DFT results

crystal & space group & system & theory & density of states within about 0.4 eV of the Fermi level [states/eV per atom] \\
\hline
AsIn$_3$NP & P3m1, #156 & - & DFT-PBEsol & 0.123 \\
TiZr & P$\bar{6}$m2, #187 & 1/1 SL & DFT-PBEsol & 1.223 \\
Hf2S2SeTe & Cm & - & r2SCAN+D3(BJ) & 0.153 \\
Ni$_3$Sn & Pmmn, #59 & - & DFT-PBEsol & 0.782 \\